compound	symmetry	system	functional	remark	DOS near EF (about ±0.2 eV) [states/eV per atom]
Mn3Ir	P63/mmc	(10-10) surface, 13.4 Å film	DFT (PBEsol)	doubtful	1.031
(101)-oriented CoNiSi4 surface	P4/mmm, No. 123	film 12.4 angstroms in thickness	DFT (PBE)	-	0.274
(11-20)-oriented 1H-CaAlSi surface	P-6m2, No. 187	film 8.4 angstroms in thickness	DFT (r2SCAN)	-	0.479
(11-20)-oriented ZrTi2C surface	P63/mmc, No. 194	film 6.1 angstroms in thickness	PW91	-	1.170
CoNiSi2	Pmn21	(010) surface, 5.2 Å film	DFT (PBEsol)	-	0.976
TiRuGe	-	(001)-cut slab, ca. 12 Å thick, in the ordered crystal's own setting, outermost Ti sites occupied by Si	DFT-LDA	-	0.473
(001)-oriented TiTa2Si6 surface	C222, No. 21	film 6.6 angstroms in thickness	DFT (PBE)	-	0.975
TiCoNiSi6	I4mm	(100) surface, 3.7 Å film	DFT (PBE)	doubtful	0.351